Calculated properties

Within r2SCAN+rVV10, the etch step (*Ge)2(*GeH)GeH + N2O(g) → (*Ge)2GeH-O-*GeH + N2(g) (N2O inserting O into the Ge-Ge dimer bond) on germanium (100) surface in the 2×1 reconstruction with one hydrogen atom at each end of every dimer (supercell cross-section 1.28 nm²) (remark: its k-points omit Γ, so the gap may be too wide) is found to have a highest occupied level of the slab (before the step, relative to vacuum) of -4.92 eV, a lowest unoccupied level of the slab (before the step, relative to vacuum) of -3.54 eV and a highest occupied level of the slab (after the step, with any gaseous product gone, relative to vacuum) of -5.03 eV. The reaction O-SiH2(NEt2)* + H2 → O-SiH3* + HNEt2 (co-reactant's ligand exchange; following O-H* + SiH2(NEt2)2 → O-SiH2(NEt2)* + HNEt2; the grafted Si is bonded to one O of the surface) on α-cristobalite SiO₂(101) at a hydroxyl coverage of 4.9 nm⁻² (one OH per silanol Si) (slab area 1.63 nm² per cell) was studied in r2SCAN+rVV10, where its highest occupied level of the slab (after the step, with any gaseous product gone, relative to vacuum) equals -8.04 eV, its lowest unoccupied level of the slab (after the step, with any gaseous product gone, relative to vacuum) equals -1.44 eV and its change in the cell's outward dipole (after the step, with any gaseous product gone, from the surface before the step) equals -0.34 e Å.